Simulation summary

Task: estimate the r2SCAN on r2SCAN+rVV10 geometries result for a surface Cu atom (bonded to 9 Cu, and to O of the adsorbate; 0.1 Å above the adsorbate-free surface's top heavy atom) beside intact adsorbed Si(OEt)4 on bare Cu(111) slab (coverage 0.67 per nm²).
Answer: initial-state Bader charge of Cu (no core hole) 0.10 e and Q_Bader of Cu (final state, incl. core-hole charge) 0.59 e